Crystal & Case & Theory & Remark & Result \\
\hline
amorphous Ga-Zn-O with Ga:Zn = 1:1 & Ga atom (bonded to 4 O at 1.83 to 1.86 Å) (the lower in coupling of 2 such), defect-free, melt-quenched sample 6 & r²SCAN with semicore states & such values missed their lab check; a learned potential made the glass & C_Q (e²qQ/h) of ⁷¹Ga -9.6 MHz \\
amorphous In-Ga-Zn-O (In:Ga:Zn = 1:1:4) & Ga atom (neighbours O at 1.83, 1.85 and 1.87 Å; H at 1.63 Å; nearest metal Zn at 2.97 Å; 1.63 Å from the defect) at an O vacancy holding two H (charge 0; as two H on metals; the missing O was bonded to 1 In, 1 Ga and 2 Zn; nearest metals Ga at 1.8 Å, Zn at 2.1 Å, In at 2.4 Å, Zn at 2.6 Å and Ga at 3.3 Å) & r²SCAN & such values missed their lab check; a learned potential made the glass; the sign means little, as η is near 1 & C_Q (e²qQ/h) of ⁷¹Ga -6.1 MHz; quadrupolar asymmetry parameter η$_Q$ 0.89 \\
a-Ga$_2$O$_3$ & Ga atom (bonded to 4 O at 1.76 to 1.91 Å), defect-free, melt-quenched sample 5 & r²SCAN with semicore states & such values missed their lab check; a learned potential made the glass & C_Q (e²qQ/h) of ⁷¹Ga -26.9 MHz \\
amorphous Ga-Zn oxide (Ga:Zn = 2:1) & Ga atom (with a share of the trapped electrons; neighbours O at 1.90, 1.95 and 1.95 Å; nearest metal Ga at 2.50 Å; 1.09 Å from the defect) at an O vacancy with one H 3.0 Å away (charge -1; as H on metal; the missing O was bonded to 2 Ga and 2 Zn; the metals nearest to the vacant site are Ga at 1.1 Å, Ga at 1.7 Å, Zn at 2.5 Å, Ga at 3.2 Å and Zn at 3.4 Å) & LAK on r²SCAN geometries & such values missed their lab check; a learned potential made the glass; metals trap two of the electrons; includes a lasting rearrangement of the glass & C_Q (e²qQ/h) of ⁷¹Ga -27.1 MHz; quadrupolar asymmetry parameter η$_Q$ 0.61 \\
amorphous In-Ga-O with In:Ga = 1:5 & Ga atom (with a share of the trapped electrons; neighbours O at 1.91, 1.94, 2.09 and 2.25 Å; nearest metal Ga at 2.65 Å; 1.48 Å from the defect) at an O vacancy (charge 0; the missing O was bonded to 3 Ga; nearest metals Ga at 1.5 Å, Ga at 1.6 Å, Ga at 2.1 Å, Ga at 3.3 Å and Ga at 3.4 Å) & r²SCAN & such values missed their lab check; a learned potential made the glass; the sign means little, as η is near 1 & C_Q (e²qQ/h) of ⁷¹Ga -14.2 MHz; quadrupolar asymmetry parameter η$_Q$ 0.95 \\
amorphous In-Ga-Zn oxide (In:Ga:Zn = 2:1:1) & Ga atom (bonded to 4 O; to 5 O without the defect; 2.50 Å from the defect) at an O vacancy (charge +2; the missing O was bonded to 2 In and 1 Ga; nearest metals In at 2.0 Å, In at 2.3 Å, Ga at 2.5 Å, In at 3.1 Å and In at 3.4 Å) & LAK on r²SCAN geometries & such values missed their lab check; a learned potential made the glass; includes a lasting rearrangement of the glass & C_Q (e²qQ/h) of ⁷¹Ga -16.2 MHz \\
amorphous In-Ga-Zn oxide (In:Ga:Zn = 1:4:1) & Ga atom (bonded to 4 O; to 5 O without the defect; 2.26 Å from the defect) at an O vacancy (charge +2; the missing O was bonded to 3 Ga; nearest metals Ga at 2.3 Å, Ga at 2.3 Å, Ga at 2.9 Å, Zn at 3.0 Å and Ga at 3.0 Å) & LAK on r²SCAN geometries & such values missed their lab check; a learned potential made the glass; includes a lasting rearrangement of the glass; the sign means little, as η is near 1 & C_Q (e²qQ/h) of ⁷¹Ga -14.1 MHz \\
amorphous In-Ga-Zn-O (In:Ga:Zn = 1:1:2) & Ga atom (bonded to 4 O; 3.59 Å from the defect) at interstitial H (charge -1; as H on metal; nearest metals Zn at 1.7 Å, In at 2.0 Å, In at 2.8 Å, Zn at 3.1 Å and Ga at 3.4 Å) & HSE06 on r²SCAN geometries & such values missed their lab check; a learned potential made the glass; usually not the lowest form at this charge & C_Q (e²qQ/h) of ⁷¹Ga -18.8 MHz \\
amorphous In-Ga oxide (In:Ga = 1:2) & Ga atom (bonded to 4 O; 3.43 Å from the defect) at an O vacancy holding one H (charge -1; as H on metal; the missing O was bonded to 2 In and 2 Ga; nearest metals In at 1.8 Å, Ga at 2.0 Å, In at 2.1 Å, Ga at 2.5 Å and Ga at 3.7 Å) & r²SCAN & such values missed their lab check; a learned potential made the glass; metals trap two of the electrons, and in HSE06 such forms are almost never as stable as charge +1 & C_Q (e²qQ/h) of ⁷¹Ga 20.3 MHz; quadrupolar asymmetry parameter η$_Q$ 0.80 \\
amorphous In-Ga-Zn-O (In:Ga:Zn = 2:3:1) & Ga atom (bonded to 4 O; 2.50 Å from the defect) at an O vacancy holding two H (charge +2; as one H on metal and a hydroxyl; the missing O was bonded to 1 In and 2 Ga; nearest metals Ga at 1.8 Å, In at 2.2 Å, Ga at 2.5 Å, Ga at 3.4 Å and Ga at 3.8 Å) & r²SCAN & such values missed their lab check; a learned potential made the glass & C_Q (e²qQ/h) of ⁷¹Ga 26.7 MHz; quadrupolar asymmetry parameter η$_Q$ 0.63 \\
amorphous InGaZnO4 & Ga atom (bonded to 4 O; 3.54 Å from the defect) at an O vacancy with one H 2.1 Å away (charge -1; as H on metal; the missing O was bonded to 1 Ga and 2 Zn; the metals nearest to the vacant site are Zn at 1.4 Å, Ga at 1.6 Å, Zn at 2.8 Å, Zn at 3.4 Å and Zn at 3.6 Å) & LAK on r²SCAN geometries & such values missed their lab check; a learned potential made the glass; metals trap two of the electrons, and in HSE06 such forms are almost never as stable as charge +1 & C_Q (e²qQ/h) of ⁷¹Ga 20.2 MHz \\
amorphous Ga-Zn-O with Ga:Zn = 5:1 & Ga atom (bonded to 5 O; 3.49 Å from the defect) at interstitial H (charge -1; as H on metal; nearest metals Zn at 1.7 Å, Ga at 1.7 Å, Zn at 2.8 Å, Ga at 3.1 Å and Ga at 3.1 Å) & r²SCAN & such values missed their lab check; a learned potential made the glass; usually not the lowest form at this charge & C_Q (e²qQ/h) of ⁷¹Ga -14.5 MHz; quadrupolar asymmetry parameter η$_Q$ 0.38 \\
amorphous In-Ga-Zn-O (In:Ga:Zn = 1:2:1) & Ga atom (with a share of the trapped electrons; neighbours O at 1.90, 1.93, 2.12 and 2.31 Å; nearest metal Ga at 2.70 Å; 1.53 Å from the defect) at an O vacancy (charge 0; the missing O was bonded to 1 In and 2 Ga; nearest metals Ga at 1.5 Å, Ga at 1.6 Å, In at 2.3 Å, Zn at 2.9 Å and Zn at 2.9 Å) & HSE06 on r²SCAN geometries & such values missed their lab check; a learned potential made the glass & C_Q (e²qQ/h) of ⁷¹Ga 25.5 MHz; quadrupolar asymmetry parameter η$_Q$ 0.39 \\
amorphous In-Ga-Zn-O (In:Ga:Zn = 10:1:1) & Ga atom (bonded to 4 O and 1 H; to 4 O without the defect; 1.83 Å from the defect) at an O vacancy with one H 3.3 Å away (charge -1; as H on metal; the missing O was bonded to 2 Ga and 1 Zn; the metals nearest to the vacant site are Ga at 1.6 Å, In at 2.0 Å, Ga at 2.2 Å, Zn at 3.3 Å and In at 3.7 Å) & r²SCAN & such values missed their lab check; a learned potential made the glass; it may ionize in a larger cell; metals trap two of the electrons, and in HSE06 such forms are almost never as stable as charge +1; includes a lasting rearrangement of the glass & C_Q (e²qQ/h) of ⁷¹Ga -6.1 MHz; quadrupolar asymmetry parameter η$_Q$ 0.50 \\
amorphous In-Ga-Zn oxide (In:Ga:Zn = 3:2:1) & Ga atom (bonded to 5 O; 2.64 Å from the defect) at an O vacancy holding one H (charge +1; as H on metal; the missing O was bonded to 1 In, 2 Ga and 1 Zn; nearest metals Ga at 1.8 Å, In at 2.0 Å, Ga at 2.6 Å, Zn at 3.1 Å and Ga at 3.2 Å) & LAK on r²SCAN geometries & such values missed their lab check; a learned potential made the glass & C_Q (e²qQ/h) of ⁷¹Ga 23.5 MHz \\
amorphous In-Ga-Zn oxide (In:Ga:Zn = 1:3:6) & Ga atom (bonded to 4 O; 2.52 Å from the defect) at an O vacancy (charge +2; the missing O was bonded to 2 Ga and 2 Zn; nearest metals Zn at 2.1 Å, Ga at 2.5 Å, Zn at 2.5 Å, Ga at 3.3 Å and Ga at 3.3 Å) & r²SCAN & such values missed their lab check; a learned potential made the glass; includes a lasting rearrangement of the glass & C_Q (e²qQ/h) of ⁷¹Ga 27.6 MHz; quadrupolar asymmetry parameter η$_Q$ 0.88 \\
amorphous Ga-Zn oxide (Ga:Zn = 1:2) & Ga atom (bonded to 4 O; 3.77 Å from the defect) at an O vacancy (charge 0; the missing O was bonded to 1 Ga and 3 Zn; nearest metals Zn at 1.5 Å, Ga at 1.7 Å, Zn at 2.2 Å, Zn at 2.2 Å and Zn at 3.3 Å) & HSE06 on r²SCAN geometries & such values missed their lab check; a learned potential made the glass & C_Q (e²qQ/h) of ⁷¹Ga 17.6 MHz \\
amorphous In-Ga oxide (In:Ga = 1:1) & Ga atom (bonded to 4 O at 1.80 to 1.92 Å), defect-free, quenched sample 6 & LAK on r²SCAN geometries & such values missed their lab check; a learned potential made the glass; the sign means little, as η is near 1 & C_Q (e²qQ/h) of ⁷¹Ga -26.0 MHz \\
amorphous In-Ga-Zn-O (In:Ga:Zn = 4:1:1) & Ga atom (bonded to 4 O; 2.85 Å from the defect) at interstitial H (charge +1; as a hydroxyl; nearest metals In at 2.4 Å, In at 2.6 Å, In at 2.7 Å, Ga at 2.8 Å and Ga at 2.8 Å) & r²SCAN & such values missed their lab check; a learned potential made the glass; includes a lasting rearrangement of the glass & C_Q (e²qQ/h) of ⁷¹Ga 16.9 MHz; quadrupolar asymmetry parameter η$_Q$ 0.87 \\
amorphous In-Ga-O with In:Ga = 2:1 & Ga atom (bonded to 4 O at 1.85 to 1.96 Å), defect-free, melt-quenched sample 8 & r²SCAN with semicore states & such values missed their lab check; a learned potential made the glass & C_Q (e²qQ/h) of ⁷¹Ga 18.5 MHz \\
amorphous Ga-Zn-O with Ga:Zn = 1:5 & Ga atom (bonded to 4 O; 3.21 Å from the defect) at interstitial H (charge +1; as a hydroxyl; nearest metals Zn at 2.4 Å, Zn at 2.5 Å, Zn at 2.5 Å, Zn at 2.6 Å and Zn at 2.8 Å) & LAK on r²SCAN geometries & such values missed their lab check; a learned potential made the glass; includes a lasting rearrangement of the glass & C_Q (e²qQ/h) of ⁷¹Ga -16.1 MHz \\
amorphous In-Ga-Zn-O (In:Ga:Zn = 2:1:2) & Ga atom (bonded to 5 O at 1.87 to 2.01 Å), defect-free, melt-quenched sample 7 & LAK on r²SCAN geometries & such values missed their lab check; a learned potential made the glass & C_Q (e²qQ/h) of ⁷¹Ga 12.0 MHz \\